Calculated properties

Calculations on LaYInGa (P4mm, #99) with HSE yield a near-Fermi-level density of states (DOS, window half-width ≈ 0.4 eV) of 0.447 states/eV per atom.

Calculations on a Zr-on-Hf substitution (site 1 of 3) in Hf5Zn (Cmmm, #65) (1 in every 30 substituted) with r²SCAN yield a near-Fermi-level density of states (DOS, window half-width ≈ 0.4 eV) of 0.947 states/eV per atom.

Calculations on a Si-on-Ga substitution in Ti3Zn2Ga (C2/m, #12) (1 in every 6 substituted) with BEEF-vdW yield a near-Fermi-level density of states (DOS, window half-width ≈ 0.4 eV) of 0.902 states/eV per atom.

With GGA-PBEsol, we obtain for SrMo8C9 (Cc) (middle pair) a near-Fermi-level density of states (DOS, window half-width ≈ 0.4 eV) of 0.472 states/eV per atom.

Calculations on a neutral O monovacancy in SrNbO3 (R-3c, #167) (40-atom supercell) with r²SCAN yield a near-Fermi-level density of states (DOS, window half-width ≈ 0.4 eV) of 0.308 states/eV per atom.

Calculations on SrPd2Bi (Pmmn, #59) with r²SCAN+SOC yield a near-Fermi-level density of states (DOS, window half-width ≈ 0.4 eV) of 0.474 states/eV per atom.

With v2-sregTM, we obtain for Ca3AuIn3Ge2 (P-62m, #189) a near-Fermi-level density of states (DOS, window half-width ≈ 0.4 eV) of 0.233 states/eV per atom.

With r²SCAN, we obtain for La3Al4Si6 (P-3m1, #164) a near-Fermi-level density of states (DOS, window half-width ≈ 0.4 eV) of 0.329 states/eV per atom.

Calculations on a Ga-on-B substitution (4-fold site) in VB3 (C2/m, #12) (1 in every 18 substituted) with DFT-LDA yield a near-Fermi-level density of states (DOS, window half-width ≈ 0.4 eV) of 0.209 states/eV per atom.

Calculations on delafossite YbAgO2 with r²SCAN+D3(BJ) yield a near-Fermi-level density of states (DOS, window half-width ≈ 0.4 eV) of 2.179 states/eV per atom.

With GGA-PBEsol, we obtain for a P-on-N substitution in LaNiN (P4_2/mmc, #131) (1 in every 8 substituted) a near-Fermi-level density of states (DOS, window half-width ≈ 0.4 eV) of 0.574 states/eV per atom.

With HSE, we obtain for Hf4Ti2SiGe3 (Amm2, #38) a near-Fermi-level density of states (DOS, window half-width ≈ 0.4 eV) of 0.558 states/eV per atom and an excess enthalpy over a mechanical mixture of P4/mbm Hf2TiSi2 and P4/mbm Hf2TiGe2 of 0.804 meV/atom.